Computed values

## amorphous indium gallium zinc oxide with an atomic ratio of In:Ga:Zn = 1:2:1, O atom (neighbours Ga at 1.93 Å (which has 3 O), In at 2.15 Å (6 O), In at 2.22 Å (5 O); 2.9 Å from the defect) at an O vacancy holding one H (charge 0; as H on metal; the missing O was bonded to 1 In, 2 Ga and 1 Zn; nearest metals Ga at 1.8 Å, In at 1.9 Å, Zn at 2.6 Å, Ga at 2.6 Å and In at 3.6 Å)
r2SCAN results
remark: not checked against measurements; a learned potential made the glass; this form is never the stable one in HSE06
oxygen-17 isotropic hyperfine coupling (HFC): -59.9 MHz
principal ¹⁷O HFCC (smallest in magnitude): -45.8 MHz
¹⁷O hyperfine tensor eigenvalue of second-largest magnitude: -46.1 MHz
¹⁷O hyperfine coupling A_zz (largest-magnitude principal value): -87.7 MHz

## an adatom of Fe on free-standing monolayer 2H-MoSe2
HSE06 results
remark: the defect holds the carrier little better than the perfect sheet does; the same atoms are lower as another defect; such values missed their lab check
acceptor ionization energy (−1/0): 2.15 eV
(−1/0) level's depth below the conduction band minimum: -0.17 eV
ε(0/-1) vs. vacuum: -3.57 eV